Computed values

crystal  symmetry  method  remark  magnetic moment [μB per atom]
Co2Mn3Ge5  P3m1  r2SCAN  the magnetic order is undecided  1.1
AlV2As3  Cm  r2SCAN+rVV10  -  0.0
FeAgRbF6  I-4m2  r2SCAN+U  the magnetic order is undecided  0.0
BiPtAc  Pnma  r2SCAN  -  0.0